Calculated properties

Within LAK, NbLaO4 (I41/a) (remark: doubtful: it includes the strain energy of another functional's geometry) is found to have a formation energy from the elements of -3.46 eV per atom.
Within DFT (PBEsol), Zn7S3Te4 (Imm2) is found to have a formation energy from the elements of -0.53 eV per atom.
Within DFT (r2SCAN), LuBaF5 (P4/mmm) is found to have a formation energy from the elements of -4.31 eV per atom.
Ta4ScHf (F-43m) was studied in hybrid DFT (HSE06), where its formation energy from the elements equals 0.22 eV per atom.